DFT results

ScHfB4 (space group #12) by phonons alone in PBEsol, at 300 K -> electronic mean free path ℓ at T = 300 K 18.2 nm
TaNbMo2C2N2 (space group #25) by phonons alone in r²SCAN, at 300 K -> electronic mean free path ℓ at T = 300 K 33.6 nm
CsIn2SbAs (space group #59) by phonons alone in PBEsol, at 300 K -> electronic mean free path ℓ at T = 300 K 9.4 nm
CoCuAl3 (space group P3m1) by phonons alone in PBEsol, at 300 K -> electronic mean free path ℓ at T = 300 K 20.1 nm
LiCu2O3 (space group Pmmn) by phonons alone in PBEsol, at 300 K -> electronic mean free path ℓ at T = 300 K 7.9 nm
half-Heusler MgPtSb by phonons alone in r²SCAN, at 300 K -> electronic mean free path ℓ at T = 300 K 10.2 nm
KHg2 (space group #74) by phonons alone in PBEsol, at 300 K -> electronic mean free path ℓ at T = 300 K 4.4 nm
Ru4Pd2Ag7Zn2Ge2Si (space group #123) by phonons alone in PBEsol, at 300 K -> electronic mean free path ℓ at T = 300 K 20.7 nm
MoN (space group #194) by phonons alone in PBEsol, at 300 K -> electronic mean free path ℓ at T = 300 K 5.3 nm